Al3As2Sb in I-4m2 was studied in GGA-PBEsol (remark: doubtful), where its mean electron effective mass equals 0.33 m_e.